Formula; Space group; Case; Method; Remark; Result
pristine Ag(111); -; ordered monolayer of the thiol C11H25NS (R-SH → RS* + ½ H2, R = 11-aminoundecyl), surface density 4.63 molecules per nm², 1 in each cell; BEEF-vdW on rev-vdW-DF2 geometries; not checked against measurements; work function of the uncoated surface 4.65 eV
α-quartz SiO2(0001) with 9.7 geminal silanols per nm², after 6.3 exchanges per nm² of OH for F; -; one impact of a neutral 50 eV Ar atom, incident along the normal, on a line that passes 0.42 Å from F at the top and 1.70 Å from H 0.1 Å below the top, slab at 0 K; r2SCAN molecular dynamics; "not checked against measurements; a longer run might end differently; one trajectory, not a mean"; "number of the slab's bonds left broken (between the atoms that remain, after relaxing) 0.00; number of new bonds in the slab (between the atoms that remain, after relaxing) 0.00"
unsupported 5-cation-layer (111) slab cleaved from ferroelectric o-Hf0.5Zr0.5O2 (Pca21); -; P ∥ c, alternating Hf/Zr planes, 4 HF(ads)/45 Å² on each face; one-shot HSE06 on r2SCAN+rVV10 orbitals and geometries; "not checked against measurements; some molecules are loosely bound and turn easily; sensitive to the arrangement of H; the k-mesh can miss a band edge"; electron affinity (from the bulk band edge, polarization's positive face) 1.37 eV
chlorinated α-Al2O3(0001), with 5.1 terminal Cl and 5.1 bridging OH per nm²; -; "O atom (in C9H21O3Ti; bonded to C and Ti) of the adsorbed product of the step O-H* + Ti(OiPr)4 → O-Ti(OiPr)3* + iPrOH, coverage 0.73 per nm²"; r2SCAN+rVV10; the product may have lower forms; "bond length O-C 1.47 Å; bond length O-Ti 1.75 Å; height above the adsorbate-free surface's top heavy atom 0.2 Å"
c-BN; -; (V_B + C_N) complex, charge 0, spin 1, about C3v symmetry, nucleus: B with 4 N at 1.56 Å, 2.89 Å from the atom with the most spin, mean of 3 alike; DD-PBE0 on HSE06 geometries; -; "isotropic ¹¹B hyperfine coupling a -1.06 MHz; axial ¹¹B hyperfine coupling b (A∥ = a + 2b) 0.39 MHz; quadrupole coupling eQVzz/h of ¹¹B 0.01 MHz; net spin on the atom (in its Voronoi cell) -0.002 electrons"
amorphous 3:1:1 indium-gallium-zinc oxide; -; "O atom (bonded to 2 In and 1 Ga; 2.80 Å from the defect) at an O vacancy with one H 2.9 Å away (charge -1; as H on metal; the missing O was bonded to 2 In, 1 Ga and 1 Zn; the metals nearest to the vacant site are Ga at 1.4 Å, In at 2.0 Å, In at 2.2 Å, Zn at 2.4 Å and Ga at 3.2 Å)"; LAK on r2SCAN geometries; "such values missed their lab check; a learned potential made the glass; the structure isn't a minimum in HSE06; it may ionize in a larger cell; metals trap two of the electrons, and in HSE06 such forms are almost never as stable as charge +1"; quadrupole coupling C_Q of ¹⁷O 4.82 MHz
CH3CH2OH* dissociation to CH3CHOH* + H* on N(CH3)2/Mo(110) with 4.5 N(CH3)2 species/nm²; -; 1.12 nm² surface supercell; harmonic transition-state theory on RPBE//rev-vdW-DF2; "the layer rearranges into a higher form than its reference, and a lower one may exist; the reactant is unbound in this method, so this means little"; "log10 of the forward rate constant in s⁻¹ (200 °C) 0.0; log10 of the forward rate constant in s⁻¹ (300 °C) 1.9; log10 of the forward rate constant in s⁻¹ (400 °C) 3.3"
Ti; P63/mmc; Cl trapped at a vacancy, Cl next to 5 Ti; r²SCAN; -; "vibrational energy ħω of Cl in the fixed host (lowest of three modes) 22 meV; vibrational energy ħω of Cl in the fixed host (middle of three modes) 36 meV; vibrational energy ħω of Cl in the fixed host (highest of three modes) 40 meV"